Simulation summary

r2SCAN+rVV10 run on rubidium lead trichloride (RbPbCl3) in R3m, #160 finished: formation energy = -1.61 eV per atom
r2SCAN+rVV10 run on Th3As4 in I-43d, no spin finished: formation energy = -1.57 eV per atom
r²SCAN run on BaS5SrY2 in C2/m, #12 finished: formation energy = -2.45 eV per atom
r²SCAN run on CoGeRh in Pnma, #62 finished: formation energy = -0.24 eV per atom
r2SCAN+rVV10 run on NiHfS3 in R3c finished: formation energy = -1.19 eV per atom
r2SCAN+U run on B3O6Sc in P63/mmc, #194 finished: formation energy = -2.93 eV per atom
r2SCAN+U run on CuFe8O16Zn3 in C2, #5 finished: formation energy = -1.63 eV per atom
r²SCAN run on CdFNaO in P4/mmm, #123 finished: formation energy = -2.02 eV per atom
HSE06+D3 run on GeH2MgO4 in Pm, #6 finished: formation energy = -1.82 eV per atom
r2SCAN+U run on O4VW in I41md, #109 finished: formation energy = -2.31 eV per atom
r²SCAN run on Cu7Ni in Fm-3m, #225 finished: formation energy = 0.01 eV per atom
r2SCAN+rVV10 run on Cd3Cu7Ni5Sc3 in P3m1, #156 finished: formation energy = -0.28 eV per atom
r2SCANh run on W2O5I2 in Fmm2 finished: formation energy = -1.72 eV per atom
r²SCAN run on Sr2YAlO5 in P4/mmm finished: formation energy = -3.30 eV per atom
r²SCAN run on Ir2O3F in P321 finished: formation energy = -0.88 eV per atom
r2SCAN+rVV10 run on CF6NS3Sb in P-1, #2 finished: formation energy = -1.39 eV per atom
r²SCAN run on IrLa2MnN4 in Cmmm, #65 finished: formation energy = -0.96 eV per atom
r²SCAN run on potassium cyanide (KCN) in P4/mmm, #123 finished: formation energy = -0.29 eV per atom; vs measured: KCN (Fm-3m): formation enthalpy -113 kJ/mol, or -0.3904 eV/atom (298 K)
r2SCAN+U run on O6RuV2 in P-1, #2 finished: formation energy = -2.07 eV per atom
r2SCAN+rVV10 run on MgSi2Se5 in I-42d finished: formation energy = -0.72 eV per atom
r²SCAN run on BiMoNb5Sb in Pmm2, #25 finished: formation energy = -0.15 eV per atom
r²SCAN run on Hf3N5Y in Cm, #8 finished: formation energy = -1.85 eV per atom
r²SCAN run on Ni3Cu in I4/mmm finished: formation energy = 0.04 eV per atom
optB86b-vdW run on AcInSe2 in I41/amd finished: formation energy = -1.34 eV per atom
r²SCAN run on ordered Sn0.7Ge0.3 in C2, #5 finished: formation energy = 0.03 eV per atom
r²SCAN run on AuCaCo2Cu2Ge2O12 in Pnnn, #48 finished: formation energy = -1.37 eV per atom
r²SCAN run on Nb2V5MnSiB4 in I4cm finished: formation energy = -0.70 eV per atom
r²SCAN run on Al4Pt2V in R-3m, #166 finished: formation energy = -0.92 eV per atom
r²SCAN run on Ge3In7 in P21/m, #11 finished: formation energy = 0.02 eV per atom
r2SCAN+rVV10 run on Au5MoP4 in Cmc21, #36 finished: formation energy = -0.10 eV per atom
r2SCAN+U run on CrO6Ta2 in P21/c, #14 finished: formation energy = -2.91 eV per atom
r²SCAN run on N4SiTi2 in P-42m, #111 finished: formation energy = -1.21 eV per atom